First-principles data

When Sc4Pd2CuAl [R-3m] is calculated with r2SCAN meta-GGA, the states at the Fermi level per eV per atom of its element (Sc 3d) is 0.66, the states at the Fermi level per eV per atom of its element (Pd 4d) is 0.18, the states at the Fermi level per eV per atom of its element (Cu 3d) is 0.070 and the states at the Fermi level per eV per atom of its element (Al 3p) is 0.28.
We ran r2SCAN meta-GGA on tetragonal Rh$_{6}$PdPt [P4/mmm] and found that its states at the Fermi level per eV per atom of its element (Rh 4d) is 1.69, its states at the Fermi level per eV per atom of its element (Pd 4d) is 1.11 and its states at the Fermi level per eV per atom of its element (Pt 5d) is 1.22.
When monoclinic RbTi$_{5}$Se$_{8}$ [C2/m] is calculated with r2SCAN meta-GGA, the states at the Fermi level per eV per atom of its element (Ti 3d) is 0.99 and the states at the Fermi level per eV per atom of its element (Se 4p) is 0.064.
We ran r2SCAN meta-GGA on tetragonal La$_{5}$NiAg$_{4}$ [P4/mmm] and found that its states at the Fermi level per eV per atom of its element (La 5d) is 1.12, its states at the Fermi level per eV per atom of its element (La 4f) is 0.12, its states at the Fermi level per eV per atom of its element (Ni 3d) is 0.56 and its states at the Fermi level per eV per atom of its element (Ag 4d) is 0.073.
When orthorhombic V$_{2}$RuIr [Amm2] is calculated with r2SCAN meta-GGA, the states at the Fermi level per eV per atom of its element (V 3d) is 0.73, the states at the Fermi level per eV per atom of its element (Ru 4d) is 0.38 and the states at the Fermi level per eV per atom of its element (Ir 5d) is 0.20.
We ran r2SCAN meta-GGA on tetragonal VNi$_{5}$Al$_{4}$ [P4/mmm] and found that its states at the Fermi level per eV per atom of its element (V 3d) is 1.14, its states at the Fermi level per eV per atom of its element (Ni 3d) is 0.53 and its states at the Fermi level per eV per atom of its element (Al 3p) is 0.23.
We ran r2SCAN meta-GGA on orthorhombic Sr$_{2}$Pt$_{9}$Al$_{16}$ [Immm] and found that its states at the Fermi level per eV per atom of its element (Sr 4d) is 0.47, its states at the Fermi level per eV per atom of its element (Pt 5d) is 0.18 and its states at the Fermi level per eV per atom of its element (Al 3p) is 0.28.
When orthorhombic La$_{2}$Fe$_{2}$Al [Cmmm] is calculated with r2SCAN meta-GGA, the states at the Fermi level per eV per atom of its element (La 5d) is 0.55, the states at the Fermi level per eV per atom of its element (La 4f) is 0.081, the states at the Fermi level per eV per atom of its element (Fe 3d) is 0.53 and the states at the Fermi level per eV per atom of its element (Al 3p) is 0.54.
When rhombohedral Pd$_{3}$PtAg$_{3}$ [R$\bar{3}$] is calculated with r2SCAN meta-GGA, the states at the Fermi level per eV per atom of its element (Pd 4d) is 0.97, the states at the Fermi level per eV per atom of its element (Pt 5d) is 1.13 and the states at the Fermi level per eV per atom of its element (Ag 4d) is 0.081.
We ran r2SCAN meta-GGA on Zn2Ga [I4/mmm] and found that its states at the Fermi level per eV per atom of its element (Zn 3d) is 0.007, its states at the Fermi level per eV per atom of its element (Ga 4s) is 0.041 and its states at the Fermi level per eV per atom of its element (Ga 4p) is 0.39.
When BaAu2AlSe4 [I222] is calculated with r2SCAN+rVV10, the states at the Fermi level per eV per atom of its element (Ba 5d) is 0.035, the states at the Fermi level per eV per atom of its element (Au 5d) is 0.32, the states at the Fermi level per eV per atom of its element (Al 3p) is 0.039 and the states at the Fermi level per eV per atom of its element (Se 4p) is 0.34.
We ran r2SCAN meta-GGA on orthorhombic Y$_{2}$PtSn$_{4}$ [Amm2] and found that its states at the Fermi level per eV per atom of its element (Y 4d) is 0.41, its states at the Fermi level per eV per atom of its element (Pt 5d) is 0.16, its states at the Fermi level per eV per atom of its element (Sn 5s) is 0.026 and its states at the Fermi level per eV per atom of its element (Sn 5p) is 0.21.